Computed values

tantalum nitride Ta₅N₆ (space group #193) by RPBE on rescaled r2SCAN geometries => ΔE_f -0.9 eV atom⁻¹
Ti₃AlC(001)/amorphous HfO₂/Ti₃AlC(001), C atom (bonded to 5 Ti at 2.04 to 2.10 Å; 2.1 Å from the defect's centre; 1.9 Å into the electrode from the electrode's outer plane) at a Ti vacancy (in the electrode's outer plane) in a stack by PBEsol ΔSCF on r2SCAN geometries (remark: atoms' shifts narrowly missed their lab check; one small model of the interface; the stack's own moments are left out) => Fermi-level-referenced C 1s binding energy (calibrated with one measured line) 282.10 eV, C 1s binding energy shift with respect to the average peak position within the electrode without the defect -0.35 eV, initial-state part of ΔE_B(C 1s) w.r.t. the mean E_B of interior electrode sites with the defect absent -0.21 eV, final-state contribution to the C 1s core-level shift relative to the mean line inside the electrode without the defect -0.14 eV
amorphous Ta2O5 with 4.7 OH per nm², C atom (in C4H10AlO; bonded to H, O and 2 C) of the adsorbed product of the step O-H* + AlMe2(OiPr) → O-AlMe(OiPr)* + CH4, coverage 0.79 per nm² by HSE06 ΔSCF on r2SCAN+rVV10 geometries (remark: its lab check passed, but had no case like this; one small patch, and a learned potential made the glass; the surface is metastable, as it has a lower form; the product may have lower forms) => C 1s core ionization energy (relative to the vacuum level of the surface with no adsorbate, calibrated using one experimental peak) 290.86 eV
Cl₂ on hydroxylated bixbyite In₂O₃(111) with 3.4 bridging OH per nm², molecularly adsorbed at 0.56 per nm² by r2SCAN+rVV10 (remark: partly dissociated, with a bond stretched by over 18%; a bond of the surface opens) => E_def(surface) 0.97 eV, E_def(adsorbate) 0.81 eV, E_int between the deformed adsorbate and surface -2.75 eV, non-local van der Waals contribution to the adsorption energy -0.28 eV, adsorption-induced change in zero-point energy 0.03 eV, maximum harmonic frequency of the adsorbate 303 cm^-1
transition state 4 for H₃PO₄-mediated Si-N bond scission in SiF₃-NHSiH₃, a cluster model of SiN_x, in aqueous solution, 6 further explicit waters, etchant at 1 mol/L, associative path; at this point: H transfer by ωB97M-V/SMD//B3LYP-D4 => WBI(Si–N_leaving) 0.43, IAO charge on the central Si atom 1.93 e, IAO partial charge of the leaving nitrogen atom -0.93 e
homogeneous gas reaction in which RhCl(PF₃)₂ and SiH(CH₃)₃ swap ligands to yield RhH(PF₃)₂ and SiCl(CH₃)₃ by transition-state theory with Eckart tunneling on PBE0-D3(BJ)//ωB97X-D3(BJ) (remark: not checked against measurements; one step's saddle wasn't found in DFT; overstated, as the saddle lies below the reactants) => log10 of the high-pressure-limit rate constant (cm³ molecule⁻¹ s⁻¹) at 100 °C -9.5, log10 of the high-pressure-limit rate constant (cm³ molecule⁻¹ s⁻¹) at 200 °C -9.6, log10 of the high-pressure-limit rate constant (cm³ molecule⁻¹ s⁻¹) at 300 °C -10.1, log10 of the high-pressure-limit rate constant (cm³ molecule⁻¹ s⁻¹) at 400 °C -10.8
one Ag adatom on monolayer MoS₂ stretched biaxially by 3% by transition-state theory on HSE06//r2SCAN+rVV10 with r2SCAN+rVV10's prefactor (remark: the same calculation in r2SCAN+rVV10 missed its lab check on barriers; only a scale, as the barrier is under 3 kT) => surface-diffusion hop rate per path, lowest-barrier direction, 100 °C 9.1e+10 s⁻¹, surface-diffusion hop rate per path, lowest-barrier direction, 250 °C 2e+11 s⁻¹, surface-diffusion hop rate per path, lowest-barrier direction, 400 °C 3.1e+11 s⁻¹
Cu-on-In substitutional defect near the amorphous HfO₂/amorphous In₃GaZn₂O₈ heterointerface, interface 2, depth 0.6 Å into a-In₃GaZn₂O₈, 6 oxygen neighbors by HSE06 (remark: one site in one model; includes a wider rearrangement of the stack; involves a charge at which the stack's own anions bond to each other; not converged with the cell's size) => effective electron correlation energy, U_eff, of the defect in charge state 0 0.07 eV
Ti-substituted Pca2₁ ZrO₂, 12.5% of cation sites, epitaxially strained to the (111) plane of the polar phase at -2% biaxial strain, in its own lowest-energy orientation, single Zr₂₈Ti₄O₆₄ SQS by r2SCAN+rVV10 (remark: not checked against measurements) => shortest edge length of the pseudo-cubic unit cell 4.990 Å, intermediate pseudocubic lattice constant 5.009 Å, largest pseudocubic lattice parameter 5.205 Å
AlSb (F-43m) with Si on 6.25% of the Al sites (1.1×10²¹ cm⁻³), periodic array of neutral dopants, at the undoped r2SCAN+rVV10 lattice, site symmetry -43m by r2SCAN (remark: not checked against measurements) => average distance from Si to its nearest neighbors 2.663 Å, Si off-centering distance 0.00 Å, ⟨d_NN⟩ of the replaced atom in the pure host 2.667 Å
amorphous 1:4:1 indium-gallium-zinc oxide, O atom (neighbours Ga at 1.85 Å (which has 4 O), Ga at 1.91 Å (5 O), Ga at 2.05 Å (5 O); 2.34 Å from the defect) at an O vacancy (charge +2; the missing O was bonded to 1 In and 2 Ga; nearest metals Ga at 2.1 Å, Ga at 2.3 Å, Ga at 2.5 Å, In at 2.9 Å and Ga at 2.9 Å) by LAK with a full core hole on r2SCAN geometries (remark: such values missed their lab check; a learned potential made the glass) => defect-induced shift of the same atom's O K-edge onset -0.62 eV, ΔE_centroid (O K-edge XAS, relative to the same atom without the defect) -0.30 eV
sublimation 1/2 Al2(C5H10N)2(Me)4(s) → AlC7H16N(g) (C5H10N has SMILES [NH-]C1CCCC1), P41212 molecular crystal, primitive cell of 4 formula units by rev-vdW-DF2 (remark: this method missed its lab check on differences between like compounds; this functional's sublimation energies depend on the pseudopotentials) => energy of sublimation in the static-lattice approximation 180.8 kJ/mol, enthalpy of sublimation at 298 K 174.6 kJ/mol